Within r2SCAN+rVV10 on r2SCAN geometries, an extra La atom in methyl-doped organosilicate glass (SiCOH) at one CH3 to three Si (EF at midgap) (remark: not checked against measurements; the glass is a bond-switching model; a higher charge may be more stable) is found to have an energetically favoured charge state of 1 e.